First-principles data

formula  symmetry  system  theory  remark  result
La3Zn2Al  P4/mmm  -  PBEsol  without LO-TO splitting  top zone-centre optical mode 205 1/cm
TiS  P63/mmc  P substituting for S, 1 in 18  HSE06  -  electronic density of states near the Fermi level (within about 0.4 eV) 0.365 states/eV per atom